Simulation summary

| Crystal | Symmetry | System | Theory | Remark | Result |
|---|---|---|---|---|---|
| amorphous In-Zn oxide (In:Zn = 1:3) | - | Zn atom (bonded to 4 O at 1.91 to 2.04 Å), defect-free, quenched sample 6 | r²SCAN with semicore states | such values missed their lab check; a learned potential made the glass | electric quadrupole interaction constant C_Q(⁶⁷Zn) -10.9 MHz |
| Ga3AlP4 | P-43m | Cd on Ga's site, an ordered alloy | HSE06 | - | Cd–P nearest-neighbour bond length for charge 0 2.48 angstrom; cadmium displacement from the lattice site in the 0 charge state 0.05 angstrom; Cd–P nearest-neighbour bond length for charge -1 2.50 angstrom; cadmium displacement from the lattice site in the -1 charge state 0.00 angstrom |
| HfSiO4 on Si(001) | - | O atom (bonded to 2 Si at 1.65 Å with an angle of 143°; 1.7 Å from the defect's centre; at the interface) at a Si dangling bond (backed by two Si and one O) (charge 0; spin moment 1 μB; 0.6 Å into the Si from the interface) in a stack | r²SCAN ΔSCF on HSE06 geometries | atoms' shifts narrowly missed their lab check; one small model of the interface; the mean of any spin-split line | ΔEB(O 1s) relative to the same atom in the defect-free system -0.09 eV |
| Si4O5N2 on Si(001) | - | Si atom (bonded to 2 O at 1.62 to 1.64 Å and 2 N at 1.70 to 1.78 Å; bonded to the added O; 3.5 Å into the amorphous Si4O5N2 from the interface) at an N dangling bond (backed by two Si) with O in place of the N (charge 0; 3.6 Å into the amorphous Si4O5N2 from the interface) in a stack | HSE06 | one small model of the interface | IAO-derived net atomic charge q(Si) in the ground state 1.65 e |